1. gas-phase fragmentation of the SnI anion to I⁻ and neutral Sn: ωB97M-V//ωB97X-D3(BJ) (remark: not checked against measurements; an atom's spin-orbit lowering may be too small) dissociation energy at 0 K 1.22 eV
2. bare (-111) surface of monoclinic HfO2, band of the umbrella of CH3 bonded to N (mixed with the antisymmetric deformation of CH3 bonded to N; 2 modes per cell) at the reacting site after the step SiMe3(NMe2) → SiMe3* + NMe2*, cell covering 1.3 square nanometres: r2SCAN+rVV10 (remark: the product may have lower forms) contrib. of named motion to band 59 %
3. two-atom system of uncharged Ne and Hg in free space, lowest unrestricted SCF solution located: scalar-relativistic r2SCAN ⟨S²⟩ at 0.6 Å 2.01, ⟨S²⟩ at 0.7 Å 2.02, ⟨S²⟩ at 0.8 Å 2.02, ⟨S²⟩ at 0.9 Å 2.01, ⟨S²⟩ at 1 Å 2.01, ⟨S²⟩ at 1.1 Å 2.00
4. hydroxylated α-cristobalite SiO2(101) (4.9 OH/nm², single silanols), etch step (*O)3SiF + HF(g) + iPrOH(g) → (*O)2SiF2 + *OH + CH3(CH(CH3)(OH))(g) (HF breaking the Si-O back bond, with iPrOH as the proton's relay), computational cell spanning 1.63 nm² in the surface plane: RPBE//r2SCAN+rVV10 (remark: not checked against measurements) ΔE_ads of the co-adsorbed reactant pair (negative if favorable) -0.46 eV, ΣE(isolated products) − ΣE(isolated reactants) 0.49 eV, ΔE_r for the most favorable site identified (isolated reactants → isolated products) -0.06 eV, ΔE_rxn from isolated reactants to adsorbed products (before desorption) 0.43 eV
5. bare TiN(100) versus amorphous SiO2 with 4.1 OH per nm², initial uptake of trimethylindium after the inhibitor (dimethylamino)trimethylsilane (100 Pa; a full layer wherever it stays), precursor at 10 Pa: transition-state theory on optB88-vdW//r2SCAN+rVV10 (no better than guessing on published processes) (remark: r2SCAN+rVV10 missed its lab check on sticking probabilities; first steps on ideal surfaces, not a film's selectivity; one patch of a glass that a learned potential made; the limits are for a further step that takes 1 s or no time; the slab has a lower form; this approach missed its lab check on selectivity; uptake on SiO2 may be too high) lower-bound log₁₀ uptake-rate ratio, TiN(100)/SiO2, at 150 °C 8.2, lower-bound log₁₀ uptake-rate ratio, TiN(100)/SiO2, at 250 °C 4.4, upper bound of the log10 uptake-rate ratio of TiN(100) to SiO2 at 150 °C 14.7, upper bound of the log10 uptake-rate ratio of TiN(100) to SiO2 at 250 °C 13.1
6. formation of CH3C(C)CH* and CH3CC* from CH3C(C)CHC(C)CH3* on ruthenium (0001) precovered with CN at an areal density of 2.0 × 10¹⁴ cm⁻², 1.02 nm² of surface per periodic cell: optB88-vdW//rev-vdW-DF2 (remark: not checked against measurements) energy of reaction with all species adsorbed separately 0.60 eV
7. adsorbate-free Cu(111) surface, ordered monolayer of C6H6O (R-OH → RO* + ½ H2, R = phenyl), Γ = 3.64 molecules nm⁻², 1/cell: BEEF-vdW on rev-vdW-DF2 geometries (remark: not checked against measurements) grafting energy per molecule from the vapour onto the ungrafted surface (favourable when negative) -0.11 eV, surface work function prior to functionalisation 4.98 eV
8. Heusler LiAg2In in Fm-3m, r2SCAN structure: r2SCAN + SOC + Boltzmann transport with a constant mean free path (remark: the same calculation in r2SCAN missed its lab check) ordinary low-field Hall coefficient R_H at 295 K (negative for electrons) 0.648 ×10⁻¹⁰ m³/C